DFT results

r2SCAN+rVV10 run on tetragonal ordered Mg0.75Hg0.25Te in I-42m, No. 121 finished: bulk modulus = 40 GPa
r²SCAN run on cubic Sc6Ga2N in Fm-3m, No. 225 finished: bulk modulus = 85 GPa